Calculated properties

When orthorhombic NiGe(011) surface in Pnma, No. 62 (slab: large) is calculated with RPBE, the C adsorption energy (RPBE) is 3.23 eV, the ΔE_CH3* (RPBE) is 0.45 eV and the relative adsorption energy E_ad(C) − E_ad(CH3) at the RPBE level is 2.78 eV. We ran RPBE on CsCl-type NiBe(110) surface and found that its C adsorption energy (RPBE) is 2.17 eV, its O adsorption energy (RPBE) is -1.10 eV and its RPBE adsorption energy difference E_ads(C) − E_ads(O) is 3.26 eV. We ran RPBE on Ni4B3 in C2221 (remark: +1.89 eV on another face) and found that its C adsorption energy (RPBE) is 1.57 eV. We ran RPBE on the (11-20) surface of Mn5Ge3B in P63/mcm (slab: large) and found that its C adsorption energy (RPBE) is 1.94 eV, its O adsorption energy (RPBE) is -0.25 eV and its RPBE adsorption energy difference E_ads(C) − E_ads(O) is 2.19 eV.